At the HSE06 with spin-orbit coupling level, BaPb3Te4 [R-3m] shows a difference between the direct and fundamental band gaps (HSE06+SOC) of 0.00 eV and a SOC-induced band gap narrowing (HSE06) of 0.90 eV.